Computed values

Compound  Symmetry  Case  Theory  Remark  Result
zinc oxide (ZnO)  P6_3mc  Zn-site Mn at an IDB* on the (10-10) plane, defect charge of 0  DFT-r2SCAN  -  Bader charge of Mn (on the site nearest the fault plane) 1.43 e; distance from Mn to its nearest atom (on the site nearest the fault plane) 2.016 Å; Bader charge of Mn (far from the fault) 1.43 e; distance from Mn to its nearest atom (far from the fault) 2.032 Å; relaxation volume (far from the fault) 2.7 Å³
α-cristobalite SiO2(101) surface with 4.9 single silanol groups per nm²  -  Mn atom (in C7H9Mn; bonded to 5 C, and to 2 O of the surface) of the adsorbed product of the step O-H* + Mn(EtCp)2 → O-Mn(EtCp)* + EtCpH, coverage = 0.61/nm2  r2SCAN on r2SCAN+rVV10 geometries  the product may have lower forms  Bader charge of Mn (ground state) 1.36 e; local spin moment of Mn (ground state) 4.21 μB
tungsten (W)  Pm-3n  interstitial Mn (Mn_i) diffusion  DFT-r2SCAN  -  Bader charge of Mn (in the lowest state) -0.49 e; magnetic moment of Mn (in the lowest state) 0 μB; relaxation volume (in the lowest state) 15.5 Å³; shortest Mn-W distance (in the lowest state) 2.22 Å
trinickel silicide (Ni3Si)  Pm-3m  interstitial Mn (Mn_i) diffusion  DFT-r2SCAN  -  Bader charge of Mn (in the lowest state) 0.76 e; magnetic moment of Mn (in the lowest state) 3.40 μB; relaxation volume (in the lowest state) 22.3 Å³; shortest Mn-Ni distance (in the lowest state) 2.49 Å; shortest Mn-Si distance (in the lowest state) 2.60 Å